First-principles data

monoclinic Cd2ZnS2Te [Cm], (010) surface plane, film thickness 8.3 Å
functional: LDA
CBM depth below vacuum: 4.33 eV

MgHgS2 [Pna21], (010) surface, 4.1 Å film
functional: HSE12s
CBM depth below vacuum: 3.50 eV